{"formula": "A-type La2O3", "case": "substitutional Ti impurity at the La site (TiLa), charge 0, spin 1/2, about Cs symmetry, nucleus: La with 7 O at 2.37 to 2.79 Å, 3.95 Å from the atom with the most spin, mean of 2 alike", "xc": "HSE06", "remark": "hardly checked against measurements for such a metal; the isotropic part lacks core polarization", "isotropic hyperfine constant a_iso of ¹³⁹La [MHz]": -2.60, "¹³⁹La dipolar hyperfine term A_dip (A∥ = A_iso + 2A_dip) [MHz]": 0.22}
{"formula": "HfZrO4", "sg": "Pc", "case": "La on Zr's site next to a vacancy of O, polar orthorhombic phase, Hf and Zr in alternate (001) planes, charge 0, spin 1/2, on the O site with 1 Hf and 2 Zr at a mean 2.11 Å, about C1 symmetry, nucleus: La with 7 O at 2.30 to 2.81 Å, part of the defect, 3.71 Å from the atom with the most spin", "xc": "HSE06", "remark": "the isotropic part lacks core polarization", "isotropic hyperfine constant a_iso of ¹³⁹La [MHz]": 377, "¹³⁹La dipolar hyperfine term A_dip (A∥ = A_iso + 2A_dip) [MHz]": 42.9}
{"formula": "α-Al2O3", "case": "Y–La complex (YAl–LaAl), charge +2, spin 1, about C1 symmetry, nucleus: La with 10 O at 2.14 to 2.97 Å, part of the defect, 4.21 Å from the atom with the most spin", "xc": "r²SCAN on HSE06 geometries", "remark": "the isotropic part lacks core polarization", "isotropic hyperfine constant a_iso of ¹³⁹La [MHz]": 78.2, "¹³⁹La dipolar hyperfine term A_dip (A∥ = A_iso + 2A_dip) [MHz]": 24.6}
{"formula": "HfO2", "sg": "Pca21", "case": "La on Hf's site next to interstitial H, charge +1, spin 1/2, about C1 symmetry, nucleus: La with 8 O at 2.25 to 2.91 Å and 1 H at 2.87 Å, part of the defect, 2.3 Å from the atom with the most spin", "xc": "DD-PBE0 on HSE06 geometries", "remark": "a lower, rearranged state exists; the electron may be partly the host's own; the isotropic part lacks core polarization", "isotropic hyperfine constant a_iso of ¹³⁹La [MHz]": 106, "¹³⁹La dipolar hyperfine term A_dip (A∥ = A_iso + 2A_dip) [MHz]": 52.4}
{"formula": "HfO4Si", "sg": "I41/amd", "case": "La–La complex (LaHf–LaHf), charge 0, spin 1, about C1 symmetry, nucleus: La with 8 O at 2.26 to 2.48 Å, part of the defect, 4.83 Å from the atom with the most spin", "xc": "r²SCAN on HSE06 geometries", "remark": "the defect's images may have set the spin's place; the isotropic part lacks core polarization", "isotropic hyperfine constant a_iso of ¹³⁹La [MHz]": 11.9, "¹³⁹La dipolar hyperfine term A_dip (A∥ = A_iso + 2A_dip) [MHz]": 17.5}